First-principles data

Task: estimate the r²SCAN+rVV10 result for the etch step *RuF3 + *F → RuF4(g) (the Ru is an adatom, and takes F from the terrace) on (110) RuAl with 9.0 F nm⁻² on its terrace (in-plane supercell area: 1.00 nm2) (remark: not checked against measurements; a structure isn't fully relaxed; includes a rearrangement of the surface; its electronic state is in doubt; other bonds change too; r2SCAN+rVV10's magnetism here may be an artefact; the saddle may be that of another motion).
Answer: activation barrier (from the start of the path) 1.66 eV

Task: estimate the HSE06 ΔSCF on r²SCAN+rVV10 geometries result for a surface O atom (bonded to 2 H and Al; donating an H bond to Br, donating an H bond to O; level with the adsorbate-free surface's top heavy atom) beside reacted HBr (split into Br (with no bond to the surface) and H (on O)) on AlN(0001), with OH on three in four of the top Al atoms and H2O on the rest (coverage 1.00 per nm²) (remark: its lab check passed, but had no case like this; the slab has an unscreened polarization field; the surface is metastable, as it has a lower form; the slab's own field lowers the top's lines by roughly 0.55 eV against the substrate's; other products may be lower).
Answer: core-level O 1s binding energy (from the vacuum level of the adsorbate-free surface, calibrated to one measured line) 537.56 eV

Task: estimate the DD-PBE0 on HSE06 geometries result for the $\mathrm{Ca_{Ga}}$–$\mathrm{Cd_{Ga}}$ center in α-gallium nitride (charge +1, spin 3/2, about C1 symmetry, nucleus: Ga with 4 N at 1.92 to 1.96 Å, 1.96 Å from the atom with the most spin, the higher in isotropic coupling's size of 2 such) (remark: a state with opposed spins is lower; the ground state is unsure).
Answer: quadrupole coupling eQVzz/h of ⁶⁹Ga 20.8 MHz and net spin on the atom (in its Voronoi cell) -0.007 electrons

Q: What does r²SCAN give for an O atom (neighbours Ga at 1.87 Å (which has 3 O), Ga at 1.88 Å (4 O), In at 2.08 Å (4 O); 3.0 Å from the defect) at an O vacancy holding one H (charge 0; as H on metal; the missing O was bonded to 2 Ga and 1 Zn; nearest metals Ga at 1.5 Å, Zn at 2.0 Å, In at 3.0 Å, Zn at 3.2 Å and Zn at 3.3 Å) in amorphous In-Ga-Zn-O (In:Ga:Zn = 1:1:2) (remark: a learned potential made the glass; this form is never the stable one in HSE06)?
A: The net s spin on the atom (in its PAW sphere) is 0.009 electrons and the net p spin on the atom (in its PAW sphere) is 0.044 electrons.

Task: estimate the r²SCAN+rVV10 result for the reaction HF(g) → F(surface) + 1/2 H2(g) on F-covered Ru(10$\bar{1}$0) at a coverage of 8.7 F atoms/nm², starting from the clean surface (in-plane supercell area: 0.92 nm2) (remark: this method missed its lab check; its electronic state is in doubt; r2SCAN+rVV10's magnetism here may be an artefact).
Answer: mean reaction energy (from zero up to this coverage) -0.58 eV

Q: What does r²SCAN give for an In atom (neighbours O at 2.06, 2.12, 2.14, 2.16 and 2.17 Å; nearest metal In at 3.19 Å) in a-In-Zn-O (cation ratio In:Zn = 5:1) (sample 3, generated by quenching, no defect introduced) (remark: not checked against measurements; a learned potential made the glass)?
A: The initial-state In 1s binding-energy shift (relative to its element's mean in the defect-free film) is -0.11 eV.

Task: estimate the HSE result for the $\mathrm{O_{Se}}$–$\mathrm{H_{i}}$ center in 2H-tungsten diselenide (P6$_{3}$/mmc) (2H polytype, at the measured lattice, charge +1, C3v symmetry, local vibrational mode: the 2nd highest of 4, a bend or wag of H across its bond to O, 2-fold degenerate).
Answer: harmonic wavenumber 816 cm-1

Q: What does scalar-relativistic CCSD(T) give for an isolated pair of neutral La and Pb atoms (lowest electronic state found, head-on collision, by centre-of-mass energy) (remark: not checked against measurements; lacks spin-orbit coupling, which matters here; less sure, as one determinant describes the pair poorly)?
A: The distance of closest approach (at 3 eV) is 2.166 Å and the distance of closest approach (at 10 eV) is 1.940 Å.

Q: What does HSE06-D3(BJ)//r²SCAN+rVV10 with a ωB97M-V cluster correction give for the reaction H2O(g) → OH* + H* (dissociative adsorption) at the two atoms of one dimer (bare Ge and bare Ge) on otherwise Cl-covered Ge(001)-2×1 (2.56 nm² cell) (remark: not checked against measurements)?
A: The adsorption energy before reaction (negative if bound) is -1.19 eV and the reaction energy (from the separated reactants to the product) is -1.40 eV.

Q: What does r²SCAN with HSE06 band edges give for the $\mathrm{F_{P}}$ defect in zinc blende gallium phosphide?
A: The transition level above valence band (0/-2) is 1.92 eV and the transition level below conduction band (0/-2) is 0.34 eV.

Task: estimate the rev-vdW-DF2 on r²SCAN+rVV10 geometries result for one O2 molecule on free-standing monolayer 1H-MoS2 with two S vacancies, one in each face and as close as they can be (remark: r2SCAN+rVV10 missed its lab check on the few such cases measured; the molecule can also react with the sheet).
Answer: adsorption energy (in its physisorption well, negative if bound) -0.150 eV

Task: estimate the rev-vdW-DF2 result for subsurface interstitial O under the Ni/Si-terminated NiSi(010) surface (axes b < a < c, the most weakly bound atom of an adsorbed layer of 5.2 O atoms/nm² (3 per cell), with the others left on the surface, most stable site 2.15 to 4.3 Å deep) (remark: metastable, as a structure with a displaced host atom lies lower).
Answer: vibrational frequency of O in the fixed host (lowest of three modes) 245 cm⁻¹, vibrational frequency of O in the fixed host (middle of three modes) 369 cm⁻¹ and vibrational frequency of O in the fixed host (highest of three modes) 555 cm⁻¹